We ran rev-vdW-DF2 on Si3H8 adsorbed on the (010) surface of NiSi with mixed Ni/Si termination (lattice parameters b < a < c) (remark: an adsorbate has partly split; some starts fell apart, so it may be short-lived) and found that its shortest Si-Ni distance (adsorbate Si, surface Ni) is 2.30 Å, its shortest H-Ni distance (adsorbate H, surface Ni) is 1.62 Å, its max. Si-H bond length (adsorbate) is 1.66 Å and its r_max(Si–Si), adsorbate-internal bonds is 2.79 Å.